Computed values

With PET-OMat-S (machine-learned potential), we obtain for As3Ga4Sb (Pmm2) a formation energy of -0.27 eV per atom.

Calculations on Ga4Se3S (P3m1) with PBE+D3(BJ) yield a formation energy of -0.59 eV per atom.

With MS2, we obtain for HfTiI8 (P2) (remark: doubtful: it includes the strain energy of another functional's geometry) a formation energy of -0.96 eV per atom.

Calculations on Al3N8V3 (P-6) with DFT-PBE yield a formation energy of -0.85 eV per atom.

Calculations on a 2D sheet of MoS4Ta with r2SCAN+rVV10 (remark: doubtful: it includes the strain energy of another functional's geometry) yield a formation energy of -1.08 eV per atom.

Calculations on AlCW2 (R-3m) with DFT-PBEsol yield a formation energy of 0.02 eV per atom.

With PBE+D3(BJ), we obtain for Pt2SSe7Zr2 (P3m1) a formation energy of -0.89 eV per atom.

With DFT-PBE, we obtain for a 2D sheet of InS a formation energy of -0.56 eV per atom.

Calculations on CO6Si2 (C2) with PBEsol+D3(BJ) (remark: doubtful: it includes the strain energy of another functional's geometry) yield a formation energy of -2.15 eV per atom.

Calculations on Al3NRh (Pm-3m) with DFT-PBE yield a formation energy of -0.48 eV per atom.

With DFT-PBEsol, we obtain for C5MoNb2Ta2 (Imm2) (remark: doubtful: it includes the strain energy of another functional's geometry) a formation energy of -0.51 eV per atom.

Calculations on SnGe3 (P3m1) with DFT (LDA) yield a formation energy of 0.06 eV per atom.

Calculations on Co2MnNi4Ru (Pmm2) with PET-OMat-S (machine-learned potential) yield a formation energy of 0.05 eV per atom.

With DFT-PBE, we obtain for Br3Na4P3 (Imm2) a formation energy of -0.79 eV per atom.

With optB88-vdW, we obtain for HfS8Ti2Zr (P2/m) a formation energy of -1.69 eV per atom.

With DFT-r2SCAN, we obtain for CoFeNi2 (P4mm) a formation energy of -0.04 eV per atom.